First-principles data

Zr₃Co₆AlIn₂ (Immm, #71) was studied in HSE (remark: doubtful), where its excess enthalpy over a mechanical mixture of Fm3̄m ZrCo₂Al and Fm3̄m ZrCo₂In equals 0.320 meV per atom.